Calculated properties

With r2SCAN + harmonic transition-state theory, we obtain for N migration by the interstitial mechanism in NiSi2 (Fm-3m) (under 1 bar of N2, as if the solution stayed dilute and no compound formed) (remark: not checked against measurements) a log10 P (permeability in atoms/m/s, T = 100 °C) of -6.7, a log10 P (permeability in atoms/m/s, T = 400 °C) of 4.8 and a log10 P (permeability in atoms/m/s, T = 800 °C) of 10.0.